Simulation summary

r²SCAN gives interstitial O near the a-ZrO2/a-Al2O3 interface (inside the amorphous ZrO2 film, 2.7 Å off interface 1, +2 state bonded to 1 aluminum and 1 oxygen, -2 state bonded to 3 aluminum) (remark: one site in one model; a metastable level in HSE06; includes a wider rearrangement of the stack; the defect moves or rebonds away from this site; not converged with the cell's size; its depth differs with its charge; the same calculation in HSE06 missed its lab check) an E_t − E_v (0/-1), a-ZrO2 of 1.25 eV.